Calculations on one H2 molecule in amorphous-phase MgSiO3 (at one cell's bottleneck, in a ring of 1 Mg, 4 Si and 5 O atoms, centred 1.74 Å from the nearest atom of the undisturbed glass, closest contact H to O 2.10 Å) with r2SCAN+rVV10 (remark: a learned potential made the glass) yield a length of the jump through the saddle point of 5.7 Å, a largest net atomic displacement in the glass network on barrier crossing of 0.1 Å, an energy barrier for that single jump from its higher-energy side at coarser settings of 1.38 eV and an Em of that single hop from its lower-energy site (coarser settings) of 1.44 eV.
With r2SCAN+rVV10, we obtain for one N2 molecule in amorphous-phase HfO2 (at one cell's bottleneck, in a ring of 5 Hf and 5 O atoms, centred 1.69 Å from the nearest atom of the undisturbed glass, closest contact N to O 2.11 Å) (remark: a learned potential made the glass; bonds of the glass change; for the intact gas, which may also react with the glass; a lower path may be missing) a length of the jump through the saddle point of 2.1 Å, a largest net atomic displacement in the glass network on barrier crossing of 1.3 Å, an energy barrier for that single jump from its higher-energy side at coarser settings of 0.42 eV and an Em of that single hop from its lower-energy site (coarser settings) of 1.44 eV.
With r2SCAN+rVV10, we obtain for one Ar atom in hydrogenated amorphous silicon carbide (SiC:H) with 42% H (modelled as Si40C44H60) (at one cell's bottleneck, in a ring of 9 Si and 9 C atoms, centred 1.56 Å from the nearest atom of the undisturbed glass, closest contact Ar to H 2.09 Å) (remark: the glass is a bond-switching model) a length of the jump through the saddle point of 6.3 Å, a largest net atomic displacement in the glass network on barrier crossing of 1.0 Å, an energy barrier for that single jump from its higher-energy side at coarser settings of 1.53 eV and an Em of that single hop from its lower-energy site (coarser settings) of 2.52 eV.
Calculations on one He atom in amorphous Nb2O5 (at one cell's bottleneck, in a ring of 6 Nb and 6 O atoms, centred 1.99 Å from the nearest atom of the undisturbed glass, closest contact He to O 2.20 Å) with r2SCAN+rVV10 (remark: a learned potential made the glass) yield a length of the jump through the saddle point of 2.7 Å, a largest net atomic displacement in the glass network on barrier crossing of 0.3 Å, an energy barrier for that single jump from its higher-energy side at coarser settings of 0.07 eV and an Em of that single hop from its lower-energy site (coarser settings) of 0.15 eV.